Calculated properties

With RPBE-D3//r2SCAN+rVV10, we obtain for O3 on the clean (11-20) surface of 4H-polytype SiC (coverage 0.93 per nm², intact) (remark: the same calculation in r2SCAN+rVV10 missed its lab check; at best metastable, as a reacted form is lower in r2SCAN+rVV10) a binding energy to the surface (negative if bound) of -3.77 eV.

Calculations on an O atom (neighbours Ga at 1.85 Å (which has 4 O), Zn at 1.99 Å (4 O), Zn at 2.05 Å (4 O), Zn at 2.06 Å (4 O)) in amorphous In-Ga-Zn-O (In:Ga:Zn = 2:1:3) (defect-free, quenched sample 3) with r2SCAN ΔSCF (remark: not checked against measurements; a learned potential made the glass) yield an O 1s chemical shift in binding energy, referenced to the average of all O sites in the defect-free film of 0.68 eV.

Calculations on the reaction Al(hfac)I2* → Al(hfac)I* + I* on Al/Cu-terminated θ-CuAl2(101) (hfac: hexafluoroacetylacetonate) with r2SCAN+rVV10//rev-vdW-DF2 (remark: this method puts whole depositions too far uphill) yield a reaction energy relative to isolated adsorbed species, without coadsorbate interactions of -0.84 eV.

Calculations on F on O's site in amorphous In-Zn oxide (In:Zn = 1:5) (at an O site originally bonded to Zn at 1.95 Å, Zn at 1.96 Å, Zn at 1.96 Å, Zn at 2.01 Å) with r²SCAN (remark: a learned potential made the glass; not checked against measurements; one site in one model) yield a Fermi level, counted upwards from the conduction band minimum, at which the ion takes two electrons and parts into a neutral O vacancy and a distant ion (charge +1) of 0.79 eV.

With DD-PBE0 on r2SCAN+rVV10 geometries, we obtain for an anatase TiO2 supercell of 16 formula units with 1 Sc and 1 P substituting for Ti (lowest arrangement found, stress-free, space group P1) (remark: not checked against measurements) a computed bandgap of 3.6 eV.

With LAK ΔSCF on r2SCAN geometries, we obtain for a Zn atom (neighbours O at 1.89, 2.00, 2.02 and 2.06 Å; nearest metal In at 2.98 Å; 3.1 Å from the defect) at an O vacancy (charge +2; the missing O was bonded to 2 In and 1 Ga; nearest metals In at 2.0 Å, Ga at 2.1 Å, In at 2.7 Å, Zn at 3.1 Å and Ga at 3.1 Å) in amorphous In-Ga-Zn-O (In:Ga:Zn = 4:1:1) (remark: not checked against measurements; a learned potential made the glass; without the cell's charged background, about 0.2 eV higher per unit of positive charge) a Zn 2p chemical shift in binding energy, referenced to the average of all Zn sites in the defect-free film of 0.23 eV.

Calculations on the exchange reaction MoO2Br2(g) + GeH4(g) → MoH(O)2Br(g) + GeH3Br(g) with ωB97X-D3(BJ) yield a Δ‡S at 298 K and 1 bar (singlet PES, referenced to separated reactants) of -141.9 J/(mol K) and a zero-point energy correction to the activation enthalpy from separated reactants (singlet pathway) of 5.1 kJ/mol.

Calculations on the etch reaction GaF3(s) + N2H4(g) → GaF3(N2H4)(g) of bulk GaF3 crystal (space group R-3c) with HSE06-D3(BJ)//r2SCAN+rVV10 (remark: only r2SCAN+rVV10 has a lab check's verdict) yield an overall reaction energy per removed atom of 0.84 eV.

With HSE06 on r2SCAN geometries, we obtain for O_P-doped InAlP2 (P-4m2) at 6.25% site fraction, 1.4×10²¹ O/cm³ (ordered alloy, periodic array of neutral dopants, at the undoped r2SCAN lattice, no spin-orbit coupling) (remark: not checked against measurements; other states lie between the host-like edges) a computed dopant-induced band-gap change ΔEg between host-derived band edges of 0.249 eV and a computed energy gap between the highest occupied and lowest unoccupied bands of the doped cell on the k-point mesh of 0.437 eV.

With r²SCAN, we obtain for interstitial F in α-quartz SiO2 (space group P3221) (net spin 0 μB at charge +1 and 1 μB at charge 0, in a metastable form at charge +1) (remark: the same atoms are lower as another defect; one charge would lose its carrier to a band) a ΔQ in the one-dimensional configuration coordinate diagram (+1/0) of 6.76 amu^½ Å and a max. atomic displacement, +1/0 of 0.80 Å.

With r2SCAN+rVV10, we obtain for Sr/Zr co-doped CaTiO3 perovskite (1 Sr replacing Ca and 1 Zr replacing Ti per 8 f.u.) (one quasi-random cell, stress-free, space group P1, pseudocubic axes a ≤ b ≤ c) (remark: not checked against measurements; the perovskite cell's tilts and polarity may come from its cation order; the cell is polar, so this may be a frozen ferroelectric's response; includes local shifts around the defects) an ionic dipole moment per unit volume from formal charges of 8.0 μC/cm2.

Calculations on the reaction Ga(CH3)3(g) + H* → Ga(CH3)2* + CH4(g) (exchange with a surface group; the molecule's C atom bonds to the surface group's H atom, and the rest of the molecule stays on the surface) at a surface N atom on H-covered InN(000-1) (H on three top atoms in four, 1.30 nm² cell) with r2SCAN+rVV10 yield a transition-state interatomic distance of the C–H bond made in the reaction of 1.34 Å, a d(Ga–C) at the TS (bond cleaved) of 2.44 Å, a d(N–H) at the TS (bond cleaved) of 1.42 Å and a νi(TS), lower bound of 1274 cm^-1.